Simulation summary

compound, case, functional, remark, result
clean Ru(0001) surface, "reaction Ru(acac)3 → Ru(acac)2* + acac* (Ru(acac)3 = tris(acetylacetonato)ruthenium) at a full inhibitor layer of aniline (bound by aniline → C6H6N* + ½ H2; 1.9 per nm²), simulation cell cross-section 1.57 nm²", rev-vdW-DF2//r2SCAN+rVV10, not checked against measurements; an unconfirmed saddle; its electronic state is in doubt, "TS energy relative to separated reactants 0.71 eV; activation barrier from the adsorbed state 1.60 eV; inhibitor-induced shift in transition-state energy (inhibited minus uninhibited surface, each at its best site) 3.84 eV"
bare W(110), "reaction [C8H17S]* + HfCp(NMe2)3 → NMe2* + [C8H17S]Hf(C5H5)(NMe2)2 (HfCp(NMe2)3 = (cyclopentadienyl)tris(dimethylamido)hafnium) at a full inhibitor layer of 1-octanethiol (bound by OctSH → C8H17S* + ½ H2; 6.1 per nm²), 1.48 nm² cell, gas at 10 Pa", transition-state theory on rev-vdW-DF2//r2SCAN+rVV10, "not checked against measurements; an inhibitor lifts off the surface, over an unknown barrier; from a constrained structure, not a true saddle; with estimated vibrations", "activation energy of the reaction from the adsorbed state, from the local Arrhenius slope at 250 °C 10.59 eV; log10 of the first-order rate constant for reaction of the adsorbed species, in s⁻¹, at 250 °C -93.8; log10 of the reactive sticking coefficient at 250 °C -109.8"
TiN(100) (clean surface), "reaction MoCl5 → MoCl4* + Cl* at a full inhibitor layer of diethyl disulfide (bound by Et2S2 → 2 C2H5S*; 2.8 per nm²), simulation cell cross-section 1.78 nm²", optB88-vdW//r2SCAN+rVV10, not checked against measurements; the top may be a constrained point on the way into the layer, "TS energy relative to separated reactants -0.83 eV; inhibitor-induced shift in transition-state energy (inhibited minus uninhibited surface, each at its best site) 4.24 eV"
amorphous HfO₂ with 6.7 OH per 100 Å² of surface, "HfCl4 adsorbed on a full inhibitor layer of benzoic acid (bound by PhCOOH + OH* → C7H5O2* + H2O; 5.0 per nm²), less one molecule per cell,, 10 Pa gas pressure, 1.19 nm² cell", transition-state theory on ωB97M-V//r2SCAN+rVV10, not checked against measurements; one patch of a glass that a learned potential made; with estimated vibrations, "log10(equilibrium coverage) of the molecularly adsorbed species at 250 °C, as a fraction of sites and with reactions neglected -7.2"
"Cu₂O(100) surface with 5.6 bridging OH per nm² (a model of copper's native oxide), on which O-H* + MoOF₄ has given O-MoOF₃* + HF, carrying that product", "reaction MoOF3* + H2 → MoHF3(OH)*, 10 Pa gas pressure, 1.43 nm² cell", transition-state theory on rev-vdW-DF2//r2SCAN+rVV10, "not checked against measurements; the precursor's own reaction is doubtful; the product can fall back, so it assumes a further step that takes 1 s; with estimated vibrations", "lg(r_net / s⁻¹) per site, competing pathways excluded, T = 150 °C -25.8; lg(r_net / s⁻¹) per site, competing pathways excluded, T = 250 °C -23.1; lg(r_net / s⁻¹) per site, competing pathways excluded, T = 350 °C -21.3; lg(r_net / s⁻¹) per site, competing pathways excluded, T = 450 °C -20.0"
"bare TaN(100), cubic phase, distorted", "reaction HfCpCl3 → C5H4Cl3Hf* + H* (by C-H scission, on the surface's metal atoms; HfCpCl3 = trichloro(cyclopentadienyl)hafnium), simulation cell cross-section 1.54 nm²", optB88-vdW//r2SCAN+rVV10, r2SCAN+rVV10 missed its lab check on barriers; a structure isn't fully relaxed; its electronic state is in doubt; the ideal slab's distortion is peculiar to this cell, TS energy relative to separated reactants -2.12 eV
clean Mo(110) surface, "reaction Mo(MeCp)(CO)2(NO) → O* + C8H7MoNO2* (Mo(MeCp)(CO)2(NO) = dicarbonyl(methylcyclopentadienyl)(nitrosyl)molybdenum) at a full inhibitor layer of aniline (bound by aniline → C6H6N* + ½ H2; 2.6 per nm²), less one molecule per cell,, 10 Pa gas pressure, 1.54 nm² cell", transition-state theory on r2SCAN+rVV10, not checked against measurements; with estimated vibrations, "lg(r_net / s⁻¹) per site, competing pathways excluded, T = 150 °C 4.2; lg(r_net / s⁻¹) per site, competing pathways excluded, T = 250 °C 4.2; lg(r_net / s⁻¹) per site, competing pathways excluded, T = 350 °C 4.1"
α-cristobalite SiO₂(101) surface with a single-silanol density of 4.9 nm⁻², "bis(ethylbenzene)molybdenum adsorbed, simulation cell cross-section 1.63 nm²", transition-state theory on HSE06-D3(BJ)//r2SCAN+rVV10, not checked against measurements, Arrhenius activation energy of molecular desorption at 250 °C 0.99 eV; decadic logarithm of the molecular desorption rate constant in s⁻¹ at 150 °C 6.2; decadic logarithm of the molecular desorption rate constant in s⁻¹ at 250 °C 8.4; decadic logarithm of the molecular desorption rate constant in s⁻¹ at 350 °C 9.9; decadic logarithm of the molecular desorption rate constant in s⁻¹ at 450 °C 11.0
clean Cu(111) surface, "reaction Cu(dmap)2 → C10H23CuN2O2* + H* (by C-H scission; Cu(dmap)2 = bis(1-dimethylamino-2-propoxo)copper), simulation cell cross-section 1.48 nm²", r2SCAN+rVV10, -, dTS(C–H) of the bond cleaved in the reaction 1.64 Å; minimum possible magnitude of the transition state's imaginary frequency 789 cm^-1
β-Si₃N₄(0001) with 6.0 OH/nm² and 6.0 NH/nm², "reaction Ru(C6H6)(chd) → Ru(C6H6)* + chd (Ru(C6H6)(chd) = (benzene)(1,3-cyclohexadiene)ruthenium), 10 Pa gas pressure, 1.50 nm² cell", transition-state theory on HSE06-D3(BJ)//r2SCAN+rVV10, r2SCAN+rVV10 missed its lab check on sticking probabilities; a higher saddle may lie on the way; a lower path may exist; a structure isn't fully relaxed; the saddle covers only part of the step; the saddle may be that of another motion; the slab has a lower form; with estimated vibrations, "lg(r_net / s⁻¹) per site, competing pathways excluded, T = 150 °C -36.6; lg(r_net / s⁻¹) per site, competing pathways excluded, T = 250 °C -29.9; lg(r_net / s⁻¹) per site, competing pathways excluded, T = 350 °C -25.4; lg(r_net / s⁻¹) per site, competing pathways excluded, T = 450 °C -22.1"
amorphous WO3 with 4.1 OH per nm² (a model of tungsten's native oxide), "H2O adsorbed on a full inhibitor layer of trimethoxy(propyl)silane (bound by Si(nPr)(OMe)3 + H* → SiC5H13O2* + CH4O; 2.0 per nm²), 1.46 nm² cell", transition-state theory on ωB97M-V//r2SCAN+rVV10, r2SCAN+rVV10 missed its lab check on layers' densities and losses; one patch of a glass that a learned potential made, Arrhenius activation energy of molecular desorption at 250 °C 0.20 eV; decadic logarithm of the molecular desorption rate constant in s⁻¹ at 150 °C 12.4; decadic logarithm of the molecular desorption rate constant in s⁻¹ at 250 °C 12.9
clean Pt(111) surface, "H2O adsorbed on a full inhibitor layer of acetic acid (bound by AcOH → C2H3O2* + ½ H2; 7.2 per nm²), simulation cell cross-section 1.67 nm²", transition-state theory on rev-vdW-DF2//r2SCAN+rVV10, r2SCAN+rVV10 missed its lab check on layers' densities and losses; includes a rearrangement of the surface, Arrhenius activation energy of molecular desorption at 250 °C 0.40 eV; decadic logarithm of the molecular desorption rate constant in s⁻¹ at 150 °C 11.2; decadic logarithm of the molecular desorption rate constant in s⁻¹ at 250 °C 12.2; decadic logarithm of the molecular desorption rate constant in s⁻¹ at 350 °C 12.8
Si(100)-(2×1):H with one H per dimer atom, "bis(acetylacetonato)dioxomolybdenum adsorbed, simulation cell cross-section 2.36 nm²", transition-state theory on HSE06-D3(BJ)//r2SCAN+rVV10, not checked against measurements, Arrhenius activation energy of molecular desorption at 250 °C 0.92 eV; decadic logarithm of the molecular desorption rate constant in s⁻¹ at 150 °C 6.9; decadic logarithm of the molecular desorption rate constant in s⁻¹ at 250 °C 9.0; decadic logarithm of the molecular desorption rate constant in s⁻¹ at 350 °C 10.4; decadic logarithm of the molecular desorption rate constant in s⁻¹ at 450 °C 11.4
amorphous MoO3 with 4.1 OH per nm² (a model of molybdenum's native oxide), "reaction Ru(PhEt)(Et-chd) → C16H21Ru* + H* (by C-H scission; Ru(PhEt)(Et-chd) = (1-ethyl-1,4-cyclohexadiene)(ethylbenzene)ruthenium), 1.46 nm² cell", HSE06-D3(BJ)//r2SCAN+rVV10, not checked against measurements; one patch of a glass that a learned potential made, "reaction energy to the adsorbed products, relative to the separated reactants -2.64 eV"
F-terminated amorphous Al₂O₃ (7.2 F nm⁻²), "reaction Mo(PhEt)2 → Mo(PhEt)* + PhEt (Mo(PhEt)2 = bis(ethylbenzene)molybdenum), simulation cell cross-section 2.22 nm²", rev-vdW-DF2//r2SCAN+rVV10, not checked against measurements; a structure isn't fully relaxed; one patch of a glass that a learned potential made; the slab has a lower form, "reaction energy to the adsorbed products, relative to the separated reactants 1.04 eV; overall reaction energy, separated reactants to separated products 1.58 eV; desorption energy of the gaseous by-product 0.54 eV"
Ru(0001) surface covered by disordered RuO₂ with 3.8 OH/nm² (Ru native-oxide model), "reaction RuCp2 → Ru(C5H5)* + C5H5* (RuCp2 = bis(cyclopentadienyl)ruthenium), simulation cell cross-section 1.57 nm²", rev-vdW-DF2//r2SCAN+rVV10, not checked against measurements; its electronic state is in doubt; one patch of a glass that a learned potential made, reaction energy to the adsorbed products relative to the separated reactants (annealed surface) -0.35 eV